{"formula": "aqueous [VO(C6H5O2)2(H2O)2]⁺", "case": "octahedral, singlet, ligand bound by 2 phenolic O and 1 phenolic OH, protonated at coordinated phenolic O and phenolic O; ligand, in any protonation state: catecholate", "xc": "B3LYP-D4/C-PCM with 12 explicit outer waters", "mean bond length from V to the ligand's phenolic O [Å]": 1.841, "mean bond length from V to the ligand's phenolic OH [Å]": 2.301, "mean bond length from V to oxo [Å]": 1.575, "mean bond length from V to water [Å]": 2.026, "number of hydrogen bonds donated to the outer waters": 5, "number of hydrogen bonds accepted from the outer waters": 3}
{"formula": "unsupported (010) nanosheet comprising 2 cationic layers of orthorhombic Pca21-ZrO2", "case": "P ∥ c, 2 × (O → 2 F) per face, 27 Å² cell", "xc": "r²SCAN+rVV10", "remark": "not checked against measurements; it may have no barrier to the lower form; only metastable; the k-mesh can miss a band edge", "electron affinity (from the bulk band edge, mean of both faces) [eV]": 5.51}